Simulation summary

1. baddeleyite-type hafnium oxide, H-Ta pair (H_i–Ta_Hf), charge state 0, C1 symmetry: HSE06 at r²SCAN's lattice bond length r(H–Ta) in the defect centre 1.728 Å